Computed values

formula & symmetry & case & theory & remark & result \\
\hline
ZB InP & - & phosphorus-site sulfur paired with phosphorus-site nitrogen, charge +1, Cs symmetry, local vibrational mode: the highest of 3, mainly a stretch of In-N & PBEsol at r²SCAN's lattice & - & harmonic wavenumber (64-site cell, one k-point) 449 cm-1 \\
O-site F dopant in amorphous InGaZnO (In/Ga/Zn = 1/3/2) & - & O site originally coordinated by three Ga atoms at 1.87, 1.87 and 1.88 Å & r2SCAN meta-GGA & a learned potential made the glass; not checked against measurements; one site in one model; one of its charges may have a lower form; in a larger cell the conduction band may take its electrons & transition level below conduction band (+1/-1) -0.88 eV \\
OH/H-terminated AlN(10-10) (one OH per surface Al, one H per surface N) & - & etch step *Al + *OH + HF(g) + HF(g) → *Al-F + HF(g) + H2O(g) (HF turning OH into H2O, with a second HF as the proton's relay), cell area 0.93 nm² & r²SCAN+rVV10 & the surface is metastable, as it has a lower form & zero-point correction to the activation barrier (from the adsorbed state) 0.00 eV; zero-point correction to the transition-state energy (relative to the separated reactants) 0.16 eV; zero-point correction to the co-adsorption energy of both molecules before reaction 0.16 eV; zero-point correction to the reaction energy (from the separated reactants to the separated products) 0.01 eV \\
HfO4Si & I41/amd, #141 & silicon-site iridium & DD-RSH-CAM & - & distance from the Ir atom to its nearest neighbour, O (charge -1) 1.88 Å; displacement of the Ir atom from the lattice site (charge -1) 0.06 Å; distance from the Ir atom to its nearest neighbour, O (charge -2) 1.93 Å; displacement of the Ir atom from the lattice site (charge -2) 0.55 Å; distance from the Ir atom to its nearest neighbour, O (charge -4) 1.97 Å; displacement of the Ir atom from the lattice site (charge -4) 0.85 Å \\
rutile TiO2 & P42/mnm & Ni on Ti's site, charge -2, spin 1, about D2h symmetry & PBEsol on HSE06 geometries & - & net spin on all the Ni atoms 1.49 electrons; net spin on all the O atoms 0.36 electrons; net spin on all the Ti atoms 0.15 electrons \\
bare β-Si3N4(0001) & - & C atom (in C6H17N2Si; bonded to 3 H and N; C-N 1.49 Å) of reacted SiMe2(NMe2)2 (split into C6H17N2Si (on N and Si) and H (on N)), coverage 0.67 per nm² & PBEsol ΔSCF on r²SCAN+rVV10 geometries & not checked against measurements; the surface is metastable, as it has a lower form; other products may be lower & core-level C 1s binding-energy shift (relative to C bonded to 3 H and N in gaseous SiMe2(NMe2)2) -0.35 eV \\
reaction Pt(MeCp)(CH3)3* → Pt(MeCp)(CH3)2* + CH3* on Pt(111) & - & - & harmonic transition-state theory on RPBE//rev-vdW-DF2 & only an estimate, as no saddle converged & log10 of the reaction probability per collision from the gas (300 °C) -12.0 \\
wurtzite GaN & P63mc, #186 & gallium-site beryllium paired with gallium-site beryllium, charge -1, Cs symmetry, local vibrational mode: the 4th highest of 9, in a phonon gap & r2SCAN meta-GGA & its lab check passed, but had no case like this & harmonic wavenumber 491 cm-1; harmonic wavenumber (¹⁵N in place of ¹⁴N at an N 1.77 Å from the defect's Be) 486 cm-1 \\